Task: estimate the DFT (r2SCAN) result for the (110) surface plane of Ni-In-Bi compound Ni3In2Bi2 [C2/m, #12] (7.9 Å thick).
Answer: γ_surf 0.9 J m-2